* triclinic Cu2ZnSnSeS3 in P1, no. 1: HSE06 magnetic moment per atom 0.0 Bohr magnetons per atom
* tetragonal CuBS2 in P-4m2, no. 115: r²SCAN magnetic moment per atom 0.0 Bohr magnetons per atom
* Na2InAlGe4 in Cc: r²SCAN+rVV10 magnetic moment per atom 0.0 Bohr magnetons per atom
* trigonal Au3NbTe4 in P-3m1, no. 164: r²SCAN+rVV10 magnetic moment per atom 0.0 Bohr magnetons per atom
* monoclinic Ta5Se8 in C2/m, no. 12: r²SCAN+rVV10 magnetic moment per atom 0.0 Bohr magnetons per atom
* zircon-type NdPO4: r²SCAN+rVV10 (remark: 4f moments left out) magnetic moment per atom 0.0 Bohr magnetons per atom
* monoclinic Tl2LaSbS4 in C2, no. 5: r²SCAN+rVV10 magnetic moment per atom 0.0 Bohr magnetons per atom
* orthorhombic SiC in Pnnm, no. 58: r²SCAN magnetic moment per atom 0.0 Bohr magnetons per atom
* cubic ErIrBe4 in F-43m, no. 216: r²SCAN (remark: 4f moments left out) magnetic moment per atom 0.0 Bohr magnetons per atom
* GeSeS in P21/c: vdW-DF-cx magnetic moment per atom 0.0 Bohr magnetons per atom
* orthorhombic LiScAu in Cmcm, no. 63: BEEF-vdW magnetic moment per atom 0.0 Bohr magnetons per atom
* orthorhombic TcRh in Pmma, no. 51: r²SCAN magnetic moment per atom 0.0 Bohr magnetons per atom
* tetragonal Fe3Pd2 in I4/mmm, no. 139: r²SCAN magnetic moment per atom 2.0 Bohr magnetons per atom
* rhombohedral AgInTe2 in R3m, no. 160: r²SCAN magnetic moment per atom 0.0 Bohr magnetons per atom
* triclinic Na6Cu3Ti2GeO12 in P-1, no. 2: r²SCAN+U (remark: the magnetic order is undecided) magnetic moment per atom 0.1 Bohr magnetons per atom
* tetragonal Ti4RhN2 in I4/mmm, no. 139: GGA-PBEsol magnetic moment per atom 0.0 Bohr magnetons per atom
* cubic NiBe3 in Pm-3m, no. 221: r²SCAN magnetic moment per atom 0.0 Bohr magnetons per atom
* hexagonal Na3PtIn in P-6m2, no. 187: r²SCAN magnetic moment per atom 0.0 Bohr magnetons per atom
* rhombohedral ScTi2B6 in R-3m, no. 166: r²SCAN magnetic moment per atom 0.0 Bohr magnetons per atom
* BiIn7Sb2Te6 in C2: r²SCAN magnetic moment per atom 0.0 Bohr magnetons per atom
* tetragonal Ag3SnGe4P6 in I-42m, no. 121: r²SCAN magnetic moment per atom 0.0 Bohr magnetons per atom
* cubic Cu6SnO8 in Fm-3m, no. 225: r²SCAN+U magnetic moment per atom 0.0 Bohr magnetons per atom
* rhombohedral ordered SnSe0.8S0.2 in R-3m, no. 166: optB86b-vdW magnetic moment per atom 0.0 Bohr magnetons per atom
* tetragonal Ta5Al3 in P-4m2, no. 115: r²SCAN magnetic moment per atom 0.0 Bohr magnetons per atom